First-principles data

an adlayer of CN on Mo(111), 1.2 nm² cell | rev-vdW-DF2 | work function Φ at 7.5 nm⁻² 4.89 eV | Bader net charge per adsorbed species (mean) at 7.5/nm² -1.39 e | work function Φ at 9.2 nm⁻² 5.94 eV | Bader net charge per adsorbed species (mean) at 9.2/nm² -1.28 e
amorphous InGaZnO4, In atom (neighbours O at 2.13, 2.13, 2.14 and 2.16 Å; H at 1.78 Å; nearest metal Zn at 2.99 Å; 1.78 Å from the defect) at an O vacancy holding two H (charge 0; as two H on metals; the missing O was bonded to 1 In, 1 Ga and 1 Zn; nearest metals Ga at 1.9 Å, Zn at 2.3 Å, In at 2.5 Å, Ga at 2.8 Å and Ga at 3.1 Å) | LAK on r2SCAN geometries (remark: such values missed their lab check, which had only other elements; a learned potential made the glass; includes a lasting rearrangement of the glass) | quadrupole coupling constant C_Q of ¹¹⁵In 269 MHz | asymmetry parameter η of the electric field gradient tensor 0.71
In1 N1 in #186, sessile 1/6⟨20-23⟩ partial bounding an I1 basal stacking fault, (0001) stacking fault bounded by 1/6⟨2-203⟩ partials running along ⟨11-20⟩, minimum-energy core found, arrayed dipoles with a core-to-core spacing of 15 Å | r2SCAN (remark: not checked against measurements; the cell has little or no gap, so it may not be converged) | lower end of the bond-angle range at the N core 93 degrees | upper limit of the bond-angle range at the N core 133 degrees
COOH* → CO* + OH* on Al-terminated RuAl(100) | harmonic transition-state theory on RPBE//rev-vdW-DF2 | log10 of the rate constant of the forward reaction in s⁻¹ at 200 °C 4.2 | log10 of the rate constant of the forward reaction in s⁻¹ at 300 °C 5.7 | log10 of the rate constant of the forward reaction in s⁻¹ at 400 °C 6.7 | log10 of the reverse reaction rate per site in s⁻¹ at unit coverages and 300 °C 0.7
Ge–Ge bond oxidation in GeH2(GeH3)-GeH3 (a germanium cluster model) by H2O2 in aqueous solution, etchant conc. 1 M, single-step oxidation, 3 added explicit H₂O | ωB97M-V/SMD//B3LYP-D4 (remark: this method missed its lab check; probably too high, as this functional overestimates saddles with a long O-O bond) | electronic energy of the transition state relative to the separated reactants (2 Ge-O bonds form, Ge-Ge breaks, O-O breaks and 4 H transfers) 132.1 kJ/mol
Nb in #229, substitutional Zn (Zn_Nb) | r2SCAN + defect scattering theory | residual resistivity increase per at.% of defects, dilute limit 4.30 μΩ cm per at.%
Si2H6(ads) on bare α-phase Al2O3(0001), molecularly adsorbed at 0.73 per nm² | ωB97M-V//r2SCAN+rVV10 (remark: not checked against measurements; at best metastable, as a reacted form is lower in r2SCAN+rVV10) | adsorption energy, negative when adsorption is favourable -0.81 eV
face-centered cubic Pb | LAK (remark: not checked against measurements; the lattice has imaginary phonons at 295 K in one or more functionals) | areal ballistic conductance for transport normal to the (001) plane 0.950 ×10¹⁵ S/m² | areal ballistic conductance for transport normal to the (110) plane 0.860 ×10¹⁵ S/m² | areal ballistic conductance for transport normal to the (111) plane 0.907 ×10¹⁵ S/m² | average Sharvin conductance per unit area over all plane orientations 0.906 ×10¹⁵ S/m²